compound & symmetry & method & mass density [g/cm3] & E_hull (compound itself excluded from the hull) [meV per atom] & cohesion energy [eV atom⁻¹] & density of states at the Fermi energy [per eV per atom] \\
\hline
BaCaTh10P12 & P6_3/mmc & r²SCAN & 7.64 & 6 & 6.03 & 0.44 \\